Computed values

formula	symmetry	system	method	computed minimum direct band gap [eV]
C7H4Br2O	P21/m	-1.5% biaxial strain in the (010) plane	DD-RSH-CAM	4.280
CaBi2O6	P-31m	+1% biaxial strain in the (10-10) plane	mBJ	2.804